r2SCAN-D4//PBE0-D3(BJ) gives the gas-phase reaction AlH2(EtCp) → AlH + cyclo[C(CH2CH3)CHCH2CHCH] (remark: the same calculation in ωB97M-V missed its lab check) a heat of reaction, ΔH, at 298 K of 229.3 kJ/mol.
r2SCAN-D4//ωB97X-D3(BJ) predicts that the gas-phase ligand exchange Al(CH3)2Cl + Al(CH3)2Cl → Al(CH3)Cl2 + Al(CH3)3 (remark: not checked against measurements) has a reaction enthalpy ΔH<sub>r</sub> (298 K) of 17.3 kJ/mol.
r2SCAN-D4//ωB97X-D3(BJ) gives the gas-phase protolysis CoCp2 + HCl → CoCpCl + CpH (remark: the same calculation in ωB97M-V missed its lab check on transition metals' reaction enthalpies) a reaction enthalpy ΔH<sub>r</sub> (298 K) of 42.7 kJ/mol.
PBE0-D3(BJ)//ωB97X-D3(BJ) gives the ligand-exchange channel of the gas-phase WF<sub>6</sub> + SiH<sub>3</sub>N(CH<sub>3</sub>)<sub>2</sub> reaction leading to W(N(CH<sub>3</sub>)<sub>2</sub>)F<sub>5</sub> + SiH<sub>3</sub>F (remark: not checked against measurements) a reaction enthalpy ΔH<sub>r</sub> (298 K) of -60.1 kJ/mol.
r2SCAN-D4//ωB97X-D3(BJ) gives the gas-phase conversion of Al(C<sub>2</sub>H<sub>5</sub>)<sub>3</sub> to Al(C<sub>2</sub>H<sub>5</sub>)<sub>2</sub>(CH<sub>3</sub>O) via protonolysis by CH<sub>3</sub>OH with release of C<sub>2</sub>H<sub>6</sub> a reaction enthalpy ΔH<sub>r</sub> (298 K) of -157.4 kJ/mol.
PBE0-D3(BJ) gives the gas-phase reaction Sc(OiPr)3 → Sc(OH)(OiPr)2 + propene (remark: not checked against measurements) a ΔrH(298 K) of 75.2 kJ/mol and a ΔS(298 K, 1 bar) for the reaction of 180 J/(mol K).
PW6B95-D3(BJ)//ωB97X-D3(BJ) gives the gas-phase addition of Si<sub>2</sub>H<sub>6</sub> to MoO<sub>2</sub>F<sub>2</sub> to form Mo(SiH<sub>3</sub>O)<sub>2</sub>F<sub>2</sub> (remark: not checked against measurements) a reaction enthalpy ΔH<sub>r</sub> (298 K) of -130.5 kJ/mol.
PBE0-D3(BJ) predicts that the gas-phase reaction Al(N(CH3)2)2(CH3) → Al(N(CH3)2)(CH3) + N(CH3)2 (remark: not checked against measurements) has a heat of reaction, ΔH, at 298 K of 359.5 kJ/mol and a reaction entropy change, ΔS<sub>r</sub>, at 298 K and 1 bar of 185 J/(mol K).
r2SCAN-D4//PBE0-D3(BJ) gives the gas-phase reaction Hf(CH3)2Cp2 → Hf(cyclo[CCHCHCHCH])(CH3)Cp + CH4 (remark: not checked against measurements) a heat of reaction, ΔH, at 298 K of 219.4 kJ/mol.
PBE0-D3(BJ)//ωB97X-D3(BJ) gives the gas-phase protolysis Rh(acac)(cod) + CH3OH → Rh(CH3O)(cod) + Hacac (Hacac: acetylacetone (enol), acac: acetylacetonate, cod: 1,5-cyclooctadiene) (remark: the same calculation in ωB97M-V missed its lab check on transition metals' reaction enthalpies) a reaction enthalpy ΔH<sub>r</sub> (298 K) of 123.0 kJ/mol.
ωB97M(2)//PBE0-D3(BJ) gives the gas-phase reaction ZnBr2 + NH3 → ZnBr(NH2) + HBr (remark: not checked against measurements) a ΔrH(298 K) of 119.6 kJ/mol.
CCSD(T)//ωB97X-D3(BJ) gives the gas-phase protolysis MoCl4 + CH3OH → Mo(CH3O)Cl3 + HCl (remark: the same calculation in ωB97M-V missed its lab check on transition metals' reaction enthalpies) a reaction enthalpy ΔH<sub>r</sub> (298 K) of 9.4 kJ/mol.
PW6B95-D3(BJ)//ωB97X-D3(BJ) gives the abstraction TiCl<sub>3</sub>(g) + H(g) → TiCl<sub>2</sub>(g) + HCl(g) (remark: the same calculation in ωB97M-V missed its lab check on transition metals' reaction enthalpies) a reaction enthalpy ΔH<sub>r</sub> (298 K) of 1.0 kJ/mol.
r2SCAN-D4//ωB97X-D3(BJ) predicts that the gas-phase reaction MoF6 + Si(NH2)(OSiH3)3 → Mo(NHSi(OSiH3)3)F5 + HF (second reactant: a molecular model of an amino group on oxide; surface modeled: silicon oxynitride) (remark: not checked against measurements) has a reaction enthalpy ΔH<sub>r</sub> (298 K) of 31.2 kJ/mol.
PW6B95-D3(BJ)//ωB97X-D3(BJ) predicts that the gas-phase reaction Al(CH3CH(CH3)O)(CH3)2 + Si(NH2)4 → Al(CH3)2(NH2) + Si(NH2)3(OCH(CH3)2) (second reactant: a molecular model of an amino group; surface modeled: silicon nitride) (remark: not checked against measurements; the pair has a much lower bound form, so the molecule may stay on the site instead) has a reaction enthalpy ΔH<sub>r</sub> (298 K) of -3.8 kJ/mol.
ωB97M(2)//PBE0-D3(BJ) gives the gas-phase reaction Te(tBu)2 + H2O → Te(tBu)(OH) + isobutane (remark: not checked against measurements) a ΔrH(298 K) of 16.5 kJ/mol.